Simulation summary

Within r²SCAN molecular dynamics, the recoil ejection of Al from the surface of initially bare Al(111), then modified (added O: 1.2 per nm²) (kick along the outward normal to the Al atom, which has 9 Al-Al and 1 Al-O bonds to the surface and lies 0.76 Å below the highest atom, 0.83 nm² cell at 0 K, one trajectory after a recoil of 5.224 eV) is found to have a peak retarding force on the recoiling aluminum atom of 1.51 eV/Å, a height of the Al atom above its initial position when the force peaks of 2.58 angstrom, a polar angle of the outgoing velocity as the Al comes free of 30 °, an E∥ of Al as it clears the surface of 0.09 eV, a slab kinetic energy at the moment of Al escape of 0.22 eV and a Δr_max of the slab atoms as the ejected Al comes clear of 0.74 angstrom.